{"compound": "Na3LiP2O7", "space_group": "C2221", "method": "r²SCAN", "constant-volume specific heat capacity at 298 K [kJ/(kg K)]": 0.902}
{"compound": "Sr2ZnMoO6", "space_group": "Fm-3m", "system": "n-type carriers", "method": "r2SCAN with spin–orbit coupling", "(PF/τ)_max (300 K) [×10¹⁰ W/(m K² s)]": 21, "(PF/τ)_max (600 K) [×10¹⁰ W/(m K² s)]": 42, "(PF/τ)_max (900 K) [×10¹⁰ W/(m K² s)]": 49}
{"compound": "BaPt2S4", "space_group": "P21/m", "system": "n-type carriers", "method": "HSE06 with spin–orbit coupling", "(PF/τ)_max (300 K) [×10¹⁰ W/(m K² s)]": 6.9, "(PF/τ)_max (600 K) [×10¹⁰ W/(m K² s)]": 16, "(PF/τ)_max (900 K) [×10¹⁰ W/(m K² s)]": 25}
{"compound": "Sn2GeF8", "space_group": "C2/m", "system": "hole carriers", "method": "r2SCAN with spin–orbit coupling", "S (600 K, doping 1e+18 cm⁻³) [μV/K]": 788, "S (600 K, doping 1e+19 cm⁻³) [μV/K]": 589, "S (600 K, doping 1e+20 cm⁻³) [μV/K]": 391, "S (600 K, doping 1e+21 cm⁻³) [μV/K]": 190}
{"compound": "Tl2C2O4", "space_group": "P21/c", "system": "n-type carriers", "method": "r2SCAN with spin–orbit coupling", "S (900 K, doping 1e+18 cm⁻³) [μV/K]": -770, "S (900 K, doping 1e+19 cm⁻³) [μV/K]": -572, "S (900 K, doping 1e+20 cm⁻³) [μV/K]": -374, "S (900 K, doping 1e+21 cm⁻³) [μV/K]": -179}
{"compound": "LiFeGe2O6", "space_group": "C2/c", "method": "r2SCAN+U", "root-mean-square displacement of Li along one axis at 298 K [Å]": 0.134, "root-mean-square displacement of Fe along one axis at 298 K [Å]": 0.071, "root-mean-square displacement of Ge along one axis at 298 K [Å]": 0.070, "root-mean-square displacement of O along one axis at 298 K [Å]": 0.084}
{"compound": "CuZnMnSnSe4", "space_group": "I-4", "system": "at a temperature of 300 K", "method": "r2SCAN+rVV10", "median free path ℓ of the phonons that carry heat [nm]": 6.0, "v_median of heat-carrying phonons [km/s]": 1.5, "median lifetime of heat-carrying phonons [ps]": 5.1}
{"compound": "Sr3P4O13", "space_group": "P-1", "method": "HSE", "electronic dielectric constant": 2.57, "refr. index": 1.60, "double refraction": 0.023, "normal-incidence reflectivity from ε_∞": 0.053, "α_e [Å³ per formula unit]": 22.1}
{"compound": "La5Mo4O16", "space_group": "P1", "method": "r2SCAN+U", "computed bandgap [eV]": 1.3}
{"compound": "CuAlGeSe4", "space_group": "I-4", "system": "at a temperature of 300 K", "method": "r²SCAN", "intragranular κ_lat along the a axis (grain size 100 nm) [W m-1 K-1]": 3.2, "lattice thermal conductivity along the b axis within a single 100 nm grain [W m-1 K-1]": 3.2, "grain-interior phonon thermal conductivity parallel to c at 100 nm grain size [W m-1 K-1]": 3.4}
{"compound": "CsBi2CuS4", "space_group": "Cmc21", "method": "r2SCAN+rVV10", "spontaneous polarisation [μC/cm2]": 12.7, "upper limit of the energy barrier to polarisation reversal [meV atom⁻¹]": 0.2, "polar well depth ΔE per atom (upper bound) [meV atom⁻¹]": 0.2, "total-energy difference E(nonpolar reference) − E(polar) [meV atom⁻¹]": 0.2}
{"compound": "CdZn3Se4", "space_group": "P-43m", "system": "hole carriers", "method": "r2SCAN with spin–orbit coupling", "S (600 K, doping 1e+18 cm⁻³) [μV/K]": 617, "S (600 K, doping 1e+19 cm⁻³) [μV/K]": 420, "S (600 K, doping 1e+20 cm⁻³) [μV/K]": 232, "S (600 K, doping 1e+21 cm⁻³) [μV/K]": 96}
{"compound": "inverse spinel CuGa2O4", "space_group": "Imma", "method": "r²SCAN", "mean on-site interatomic force constant (IFC) for Cu [N/m]": 230, "mean on-site interatomic force constant (IFC) for Ga [N/m]": 291, "mean on-site interatomic force constant (IFC) for O [N/m]": 228}
{"compound": "BaSn(AsO4)2", "space_group": "C2/m", "method": "r²SCAN", "first-neighbor distance r(As–O) [Å]": 1.66, "first-neighbor distance r(Sn–O) [Å]": 2.01, "first-neighbor distance r(Ba–O) [Å]": 2.76}
{"compound": "B3 BeSe", "method": "r²SCAN", "mean longitudinal optical phonon energy [meV]": 71}
{"compound": "Cu3MnSe2S2", "space_group": "C2", "system": "at 300 K", "method": "r²SCAN", "remark": "metallic, and in good metals electrons carry most of the heat; the lattice part leaves out scattering by electrons, so may be too high", "lattice thermal conductivity (κ_l) along [100] [W m-1 K-1]": 4.0, "LTC along the b-axis [W m-1 K-1]": 3.6, "LTC along the c-axis [W m-1 K-1]": 3.8}